Computed values

At the hybrid DFT (HSE06) level, CdThF6 (space group C2/m) shows a calculated smallest direct gap of 7.54 eV.